Calculated properties

formula	space group	theory	result
YPd2GeSi	P4/nmm	r2SCAN meta-GGA	EFG Vzz (Si) -0.53 ×10²¹ V/m²; EFG asymmetry parameter η at the Si site 0.00
SnVSe2	P-6m2	r2SCAN meta-GGA	EFG Vzz (Se) 3.49 ×10²¹ V/m²; EFG asymmetry parameter η at the Se site 0.32
K3O8TaTi2	P-3m1	r2SCAN meta-GGA	EFG Vzz (Ti) -4.65 ×10²¹ V/m²; EFG asymmetry parameter η at the Ti site 0.00; magnitude of the Ti quadrupole coupling constant 27.8 MHz; highest Ti NQR frequency 5.95 MHz; EFG Vzz (Ta) -2.54 ×10²¹ V/m²; EFG asymmetry parameter η at the Ta site 0.00
AgAt2Li	P3m1	r2SCAN+rVV10	EFG Vzz (Li) 0.011 ×10²¹ V/m²; EFG asymmetry parameter η at the Li site 0.00; magnitude of the Li quadrupole coupling constant 0.010 MHz; highest Li NQR frequency 0.005 MHz; EFG Vzz (Ag) -0.48 ×10²¹ V/m²; EFG asymmetry parameter η at the Ag site 0.00
CuNi2	I4/mmm	r2SCAN meta-GGA	EFG Vzz (Ni) 0.59 ×10²¹ V/m²; EFG asymmetry parameter η at the Ni site 0.00; magnitude of the Ni quadrupole coupling constant 2.33 MHz; highest Ni NQR frequency 1.16 MHz; EFG Vzz (Cu) -0.30 ×10²¹ V/m²; EFG asymmetry parameter η at the Cu site 0.00
CuF7InNa2	Pnma	r2SCAN+U	EFG Vzz (Cu) 24.0 ×10²¹ V/m²; EFG asymmetry parameter η at the Cu site 0.86; magnitude of the Cu quadrupole coupling constant 128 MHz; highest Cu NQR frequency 71.2 MHz; EFG Vzz (In) 8.05 ×10²¹ V/m²; EFG asymmetry parameter η at the In site 0.66
Ca3P2Rh	Pnma	r2SCAN meta-GGA	EFG Vzz (Rh) 12.6 ×10²¹ V/m²; EFG asymmetry parameter η at the Rh site 0.24
AuPdV	C2/c	r2SCAN meta-GGA	EFG Vzz (V) -2.42 ×10²¹ V/m²; EFG asymmetry parameter η at the V site 0.83; magnitude of the V quadrupole coupling constant 3.04 MHz; highest V NQR frequency 0.604 MHz; EFG Vzz (Pd) -3.27 ×10²¹ V/m²; EFG asymmetry parameter η at the Pd site 0.79
Au9BiSr2	R-3m	r2SCAN meta-GGA	EFG Vzz (Sr) -0.50 ×10²¹ V/m²; EFG asymmetry parameter η at the Sr site 0.00; magnitude of the Sr quadrupole coupling constant 3.66 MHz; highest Sr NQR frequency 0.610 MHz; EFG Vzz (Bi) -65.0 ×10²¹ V/m²; EFG asymmetry parameter η at the Bi site 0.00
InZn2Zr3	P4/mmm	r2SCAN meta-GGA	EFG Vzz (Zn) -2.35 ×10²¹ V/m²; EFG asymmetry parameter η at the Zn site 0.00; magnitude of the Zn quadrupole coupling constant 6.93 MHz; highest Zn NQR frequency 2.08 MHz; EFG Vzz (In) -11.0 ×10²¹ V/m²; EFG asymmetry parameter η at the In site 0.00
GaGeTi2	P21/m	r2SCAN meta-GGA	EFG Vzz (Ga) -3.73 ×10²¹ V/m²; EFG asymmetry parameter η at the Ga site 0.30; magnitude of the Ga quadrupole coupling constant 15.4 MHz; highest Ga NQR frequency 7.82 MHz; EFG Vzz (Ge) -3.33 ×10²¹ V/m²; EFG asymmetry parameter η at the Ge site 0.71
CuK2S4V	Fddd	r2SCAN+rVV10	EFG Vzz (K) 0.51 ×10²¹ V/m²; EFG asymmetry parameter η at the K site 0.46; magnitude of the K quadrupole coupling constant 0.746 MHz; highest K NQR frequency 0.386 MHz; EFG Vzz (Cu) -1.63 ×10²¹ V/m²; EFG asymmetry parameter η at the Cu site 0.48
AgCu3F7	C2/m	r2SCAN+U	EFG Vzz (Ag) 8.88 ×10²¹ V/m²; EFG asymmetry parameter η at the Ag site 0.48
C6H4Br2	P21/c	r2SCAN+rVV10	EFG Vzz (Br) 73.4 ×10²¹ V/m²; EFG asymmetry parameter η at the Br site 0.06; magnitude of the Br quadrupole coupling constant 548 MHz; highest Br NQR frequency 274 MHz
Ge4Ir2Ni	C2/m	r2SCAN meta-GGA	EFG Vzz (Ni) -2.83 ×10²¹ V/m²; EFG asymmetry parameter η at the Ni site 0.72; magnitude of the Ni quadrupole coupling constant 11.1 MHz; highest Ni NQR frequency 5.99 MHz
AsLaRh	I41md	r2SCAN meta-GGA	EFG Vzz (As) -1.78 ×10²¹ V/m²; EFG asymmetry parameter η at the As site 0.56; magnitude of the As quadrupole coupling constant 13.4 MHz; highest As NQR frequency 7.05 MHz
AlIr5	Cmmm	r2SCAN meta-GGA	EFG Vzz (Al) 0.28 ×10²¹ V/m²; EFG asymmetry parameter η at the Al site 0.17; magnitude of the Al quadrupole coupling constant 0.989 MHz; highest Al NQR frequency 0.295 MHz
Ag2As2BaSr	P-3m1	r2SCAN+rVV10	EFG Vzz (Ba) -1.97 ×10²¹ V/m²; EFG asymmetry parameter η at the Ba site 0.00; magnitude of the Ba quadrupole coupling constant 11.2 MHz; highest Ba NQR frequency 5.62 MHz; EFG Vzz (Sr) 0.20 ×10²¹ V/m²; EFG asymmetry parameter η at the Sr site 0.00
Ag2O12Te4W	C2/c	r2SCAN meta-GGA	EFG Vzz (Ag) 6.68 ×10²¹ V/m²; EFG asymmetry parameter η at the Ag site 0.33; EFG Vzz (W) -9.62 ×10²¹ V/m²; EFG asymmetry parameter η at the W site 0.64
NH4(HF)4F	I41/a	r2SCAN+rVV10	EFG Vzz (N) -0.115 ×10²¹ V/m²; EFG asymmetry parameter η at the N site 0.00; magnitude of the N quadrupole coupling constant 0.057 MHz; highest N NQR frequency 0.043 MHz
Ba2Rh2Zn	Immm	r2SCAN meta-GGA	EFG Vzz (Ba) -7.89 ×10²¹ V/m²; EFG asymmetry parameter η at the Ba site 0.40; magnitude of the Ba quadrupole coupling constant 45.0 MHz; highest Ba NQR frequency 23.1 MHz; EFG Vzz (Rh) -7.67 ×10²¹ V/m²; EFG asymmetry parameter η at the Rh site 0.76
AgC2O6Tl	R-3	r2SCAN meta-GGA	EFG Vzz (O) -11.8 ×10²¹ V/m²; EFG asymmetry parameter η at the O site 0.99; magnitude of the O quadrupole coupling constant 7.31 MHz; highest O NQR frequency 1.94 MHz
Bi2Sc6V	P-62m	r2SCAN meta-GGA	EFG Vzz (V) 3.79 ×10²¹ V/m²; EFG asymmetry parameter η at the V site 0.00; magnitude of the V quadrupole coupling constant 4.77 MHz; highest V NQR frequency 1.02 MHz; EFG Vzz (Bi) 1.66 ×10²¹ V/m²; EFG asymmetry parameter η at the Bi site 0.00
Al3CoCu2Hf2Zr	Amm2	r2SCAN meta-GGA	EFG Vzz (Cu) -4.00 ×10²¹ V/m²; EFG asymmetry parameter η at the Cu site 0.22; magnitude of the Cu quadrupole coupling constant 21.3 MHz; highest Cu NQR frequency 10.7 MHz
GdS2Tl	R-3m	r2SCAN+rVV10	EFG Vzz (S) 1.16 ×10²¹ V/m²; EFG asymmetry parameter η at the S site 0.01; magnitude of the S quadrupole coupling constant 1.94 MHz; highest S NQR frequency 0.970 MHz
As2BaLaNi2	P-3m1	r2SCAN meta-GGA	EFG Vzz (Ba) -12.7 ×10²¹ V/m²; EFG asymmetry parameter η at the Ba site 0.00; magnitude of the Ba quadrupole coupling constant 72.7 MHz; highest Ba NQR frequency 36.3 MHz; EFG Vzz (La) -4.06 ×10²¹ V/m²; EFG asymmetry parameter η at the La site 0.00
Se5SnTeTl2	Cmc21	r2SCAN+rVV10	EFG Vzz (Sn) -8.76 ×10²¹ V/m²; EFG asymmetry parameter η at the Sn site 0.44; EFG Vzz (Te) -15.6 ×10²¹ V/m²; EFG asymmetry parameter η at the Te site 0.27
Hf2RuSi2	C2/m	r2SCAN meta-GGA	EFG Vzz (Ru) 4.56 ×10²¹ V/m²; EFG asymmetry parameter η at the Ru site 0.10; magnitude of the Ru quadrupole coupling constant 50.7 MHz; highest Ru NQR frequency 15.2 MHz
Ga2GeS6Sn	Fdd2	r2SCAN+rVV10	EFG Vzz (Sn) 7.31 ×10²¹ V/m²; EFG asymmetry parameter η at the Sn site 0.76
Ta2NbW3Mo6	Immm	r2SCAN meta-GGA	EFG Vzz (Ta) -0.27 ×10²¹ V/m²; EFG asymmetry parameter η at the Ta site 0.07; magnitude of the Ta quadrupole coupling constant 20.9 MHz; highest Ta NQR frequency 4.48 MHz; EFG Vzz (Nb) 0.26 ×10²¹ V/m²; EFG asymmetry parameter η at the Nb site 0.02
Ag3In2La	C2/m	r2SCAN meta-GGA	EFG Vzz (La) -3.38 ×10²¹ V/m²; EFG asymmetry parameter η at the La site 0.74; magnitude of the La quadrupole coupling constant 16.8 MHz; highest La NQR frequency 3.40 MHz
ThMn12-type Fe12Zr	I4/mmm	r2SCAN meta-GGA	EFG Vzz (Zr) -2.77 ×10²¹ V/m²; EFG asymmetry parameter η at the Zr site 0.00; magnitude of the Zr quadrupole coupling constant 11.8 MHz; highest Zr NQR frequency 3.53 MHz